r2SCAN+rVV10 run on pseudomorphic Os film on Ir(111) (remark: this method missed its lab check on wetting) finished: layer 1 addition energy per atom, relative to the equilibrium bulk metal (negative: wets) = 0.38 eV, incremental formation energy per atom of layer 2 vs. unstrained bulk metal = -0.13 eV, incremental formation energy per atom of layer 3 vs. unstrained bulk metal = -0.01 eV, Δγ for the first monolayer, bulk-metal reference = 0.96 J m-2, adsorption energy per atom of the first monolayer, free-atom reference (positive = exothermic) = 8.18 eV, energy per atom to bury the first monolayer beneath the top substrate layer = -0.39 eV